When a bilayer of H-MoSTe (S-Mo-Te from the bottom) on WSe2 sliding from AbA BaB to AbA CbC stacking (sites lettered from the bottom, anions in capitals, strained to a common lattice) is calculated with rev-vdW-DF2 (remark: not checked against measurements; sensitive to the choice of valence shells), the interlayer binding energy (in AbA BaB stacking) is 22.74 meV/Å², the sliding barrier (out of AbA BaB stacking) is 20.54 meV per unit cell, the sliding barrier per area (out of AbA BaB stacking) is 2.152 meV/Å², the sliding barrier (out of AbA CbC stacking) is 10.53 meV per unit cell and the peak interlayer shear stress (out of AbA BaB stacking) is 493 MPa.
When missing O atom near the interface of amorphous SiO2 with amorphous InGaZnO4 (3.2 Å into the amorphous SiO2 from interface 1, at a site bonded to 2 Si) is calculated with TASK (remark: one site in one model; includes a wider rearrangement of the stack; not converged with the cell's size; the same calculation in HSE06 missed its lab check), the transition level above valence band of amorphous InGaZnO4 (+2/0) is 1.72 eV.
We ran RPBE//rev-vdW-DF2 on CH2C(ads) → CHC(ads) + H(ads) on Si-terminated TaSi2(10-12) (remark: the surface itself rearranges) and found that its activation barrier from the adsorbed reactant is 1.19 eV.
When gaseous In(AsH3)⁻ (triplet, anion of: (arsine)indium) is calculated with PBE0-D3(BJ)//ωB97X-D3(BJ) (remark: the singlet is spin-contaminated, so the true gap is probably about twice this), the electronic energy of the singlet relative to the triplet is 0.15 eV.
We ran r²SCAN+rVV10 on initially bare amorphous InGaZnO4, after adsorbing 6.0 HCl per nm² (1.16 nm² cell) (remark: a rebuilt layer, which a real surface needn't reach; from a provisional projection; one patch of a glass that a learned potential made) and found that its mean ICOHP of the intact back bonds to O before the modification (surface Ga bonded to 1 Cl of the added atoms) is -6.02 eV and its mean ICOHP of the intact back bonds to O after the modification (surface Ga bonded to 1 Cl of the added atoms) is -5.34 eV.
When HfCl4 adsorbed on a full inhibitor layer of trimethoxy(propyl)silane (bound by Si(nPr)(OMe)3 + H* → SiC5H13O2* + CH4O; 2.8 per nm²) on a-SiO2 slab with 4.1 surface OH per nm² (1.45 nm² cell) is calculated with transition-state theory on HSE06-D3(BJ)//r²SCAN+rVV10 (remark: not checked against measurements; one patch of a glass that a learned potential made; the slab has a lower form; with estimated vibrations), the Arrhenius activation energy of molecular desorption (250 °C) is 0.95 eV, the log10 of the rate constant of molecular desorption in s⁻¹ (150 °C) is 7.7, the log10 of the rate constant of molecular desorption in s⁻¹ (250 °C) is 9.9 and the log10 of the rate constant of molecular desorption in s⁻¹ (350 °C) is 11.4.
When the reaction SiCl2(g) + CH3* → CH2(SiHCl2)* (insertion in a surface bond) at a surface C atom at a step's edge on 4H-polytype SiC, (0001) surface with bilayer steps, remaining dangling bonds terminated by H (a neighbouring C bears H, 2.62 nm² cell) is calculated with HSE06-D3(BJ)//r²SCAN+rVV10 (remark: not checked against measurements), the activation barrier (from the adsorbed state) is 2.17 eV, the transition-state energy (relative to the separated reactants) is 1.54 eV, the reverse barrier is 3.22 eV and the overall barrier (largest rise from any state to a later one) is 2.17 eV.
When the reaction [C2H3O2]* + Ru(dmbd)(CO)3 → [C2H3O2]Ru(dmbd)(CO)2* + CO (Ru(dmbd)(CO)3 = tricarbonyl(2,3-dimethylbutadiene)ruthenium) at a full inhibitor layer of acetic acid (bound by AcOH + NH2* → C2H3O2* + NH3; 4.3 per nm²) on amorphous Si3N4 surface with 4.3 NH2 nm⁻² and 4.3 NH nm⁻² (1.16 nm² cell, gas at 10 Pa) is calculated with transition-state theory on optB88-vdW//r²SCAN+rVV10 (remark: not checked against measurements; from a constrained structure, not a true saddle; its edge-sharing tetrahedra may be unusually reactive; one patch of a glass that a learned potential made; the slab has a lower form; the true top may be higher; with estimated vibrations), the log10 of the rate constant of the reaction from the adsorbed state in s⁻¹ (250 °C) is -7.4.
We ran LC-ωPBE-D3(BJ)/SMD//B3LYP-D4 on the aqueous cleavage of the Ga-O bond of Ga(OH)2(H2O)-OSi(OH)3 (a cluster model of a silicate of Ga) by water (3 further explicit waters, in pure water, hydrolysis) (remark: this method missed its lab check; the change with temperature is unreliable; rough, as its top isn't a saddle; the metal has fewer neighbors than in many solids, so may react far more easily than its film; the metal may hold too few waters; ωB97M-V's barriers on metals are below measured ones; forms with a further bridge, which can be much lower, were left out) and found that its log10 of the Eyring rate per bond in s⁻¹ (80 °C, in pure water) is 8.0 and its log10 of the Eyring rate per bond in s⁻¹ (160 °C, in pure water) is 7.8.
We ran r²SCAN+rVV10//rev-vdW-DF2 on EtCp adsorbed on Ru(10-11) (remark: the same calculation in rev-vdW-DF2 missed its lab check) and found that its formation energy (against CH4(g) and H2(g)) is 4.79 eV.
When MoOCl4 adsorbed on a full inhibitor layer of pyridine (bound by pyridine → C5H4N* + ½ H2; 4.6 per nm²) on bare Mo(110) (1.54 nm² cell, gas at 10 Pa) is calculated with transition-state theory on rev-vdW-DF2//r²SCAN+rVV10 (remark: not checked against measurements; each molecule is taken to wait as the bound ion; the adsorbed precursor is ionized, so this holds only at about one per cell; with estimated vibrations), the log10 of the equilibrium fractional coverage by the intact molecule, ignoring reactions (400 °C) is 0.0.
When a single copper adatom on the chlorine-terminated (111) surface of silicon (one chlorine atom per top-layer atom) is calculated with r²SCAN+rVV10 (remark: this method missed its lab check on metal adatoms), the adsorption energy from the free atom (negative if bound) is -2.108 eV.